First-principles data

With r2SCAN+rVV10, we obtain for Rh(100) (remark: the program warned about an electronic state) a d-band centre of top-layer Rh relative to the Fermi level of -1.83 eV.